DFT results

With rev-vdW-DF2, we obtain for Rb2PdOSe (space group Imm2) (+5.4% shear strain between [010] and [001]) a theoretical smallest direct gap of 1.300 eV.

With SevenNet-l3i5 (machine-learned potential), we obtain for NaAgF6 (space group R-3) a bulk modulus of 10 GPa.

Calculations on WP (space group P-6m2) with GGA-PBEsol yield a resistivity times mean free path, ρλ (in the basal plane) of 11.90 10⁻¹⁶ Ω m², a resistivity times mean free path, ρλ (along c) of 8.085 10⁻¹⁶ Ω m² and an energy relative to the Pnma structure of -25.48 meV/atom.

Calculations on Li5PTe (space group P4/mmm) with GGA-PBEsol yield a bulk modulus of 35 GPa.

With GGA-PBEsol, we obtain for InAl3N4 (space group Pm) (+2% biaxial strain in (010), no Poisson relaxation) an energy relative to the unstrained cell of 12.12 meV/atom and a mean in-plane stress, positive in tension of 8.143 GPa.

As measured, KNa2Sb (Fm-3m) has a band gap of 1.0 eV (cubic, AlCu2Mn type, p-type). With B3PW91, we obtain for KNa2Sb (space group Fm-3m) a theoretical smallest direct gap of 1.943 eV.

With HSE, we obtain for HfTaSi2C4 (space group P3m1) a lowest optical phonon at the zone centre (negative if imaginary) of 62.59 cm⁻¹.

Calculations on LaCeIr2Ga6 (space group Amm2) (+1% biaxial strain in the (001) plane) with HISS yield a density of states within about 0.2 eV of the Fermi level of 0.511 states/eV per atom, an energy relative to the unstrained cell of 1.243 meV/atom and a mean in-plane stress, positive in tension of 1.030 GPa.

With HSE, we obtain for PbSi4O9 (space group C2) a theoretical smallest direct gap of 4.965 eV.

Calculations on InAlPAs (space group P2221) with GGA-PBEsol yield a bulk modulus of 70 GPa.

Calculations on Ti3Rh (space group Pm-3m) with r²SCAN yield a density of states within about 0.2 eV of the Fermi level of 1.553 states/eV per atom and a mean Fermi velocity of 2.582 10⁵ m/s.

Calculations on In4NAs2Sb (space group R3m) with HSE yield a formation energy of 0.0 eV/atom.

With MS2, we obtain for Ba2CuAgGe6 (space group Amm2) (remark: doubtful: it includes the strain energy of another functional's geometry) an energy of mixing from BaCuGe3 and BaAgGe3 in the I4mm structure of -2.837 meV/atom.

Calculations on B2NP (space group P-4m2) (ε_biax = +1.6% in the (001) plane) with GFN1-xTB (tight binding) yield a mean electron effective mass of 0.86 m_e.

With rVV10, we obtain for Au2SnTe3 (space group Cmc21) a density of states within about 0.4 eV of the Fermi level of 0.469 states/eV per atom.

Calculations on Sr2GeO4 (space group P21/m) with PET-MAD-S 1.6+D3(BJ) (machine-learned potential) yield an energy relative to the P21/c structure of 70.76 meV/atom.

With r²SCAN+SOC, we obtain for Ga2AlBAs4 (space group R3m) a volume of 21 Å³/atom.

With r²SCAN, we obtain for SrGaAlTeSe3 (space group Aem2) a lowest optical phonon at the zone centre (negative if imaginary) of 45.10 cm⁻¹, a mean electronic relative permittivity of 5.784 and a long-wavelength refractive index (mean over directions) of 2.405.

Calculations on Sc3InAlN5 (space group Imm2) with HSE yield a theoretical smallest direct gap of 2.293 eV.

Calculations on Ti2V3CN4 (space group P-6m2) (using the Ti2Nb3CN4 cell parameters) with PBEsol+DMFT yield a largest lasting moment of a d shell in the paramagnet of 0.204 μB, a largest instantaneous moment of a d shell of 1.714 μB and a mass enhancement of the quasiparticles of 1.273.

Calculations on CsRbLi2BrCl3 (space group Cm) with PET-OMat-S (machine-learned potential) yield a shear modulus (Hill average) of 8.57 GPa, a Young's modulus (Hill average) of 21.77 GPa, a highest zone-centre vibration of the computed cell of 348.7 cm⁻¹, an energy of mixing from CsRbLi2Br4 and CsRbLi2Cl4 in the Amm2 structure of 8.694 meV/atom, a Poisson's ratio (Hill average) of 0.271 and a longitudinal speed of sound in a polycrystal of 3.100 km/s.

Experiment gives unstrained Nb2O5 (N, C2/m) a highest zone-centre phonon of 995 cm⁻¹ (298 K). Calculations on R-Nb2O5 (ε = -3% along [001], all other strain components zero) with HISS (remark: without LO-TO splitting) yield a highest zone-center phonon frequency of 870 cm-1.

With DFT-LDA, we obtain for MgScGe2 (space group P4/mmm) a density of states within about 0.2 eV of the Fermi level of 0.464 states/eV per atom.

Calculations on L12 TiAl3 (space group Pm-3m) with PET-MAD-S 1.6 (machine-learned potential) yield a lowest optical phonon at the zone centre (negative if imaginary) of 275.0 cm⁻¹.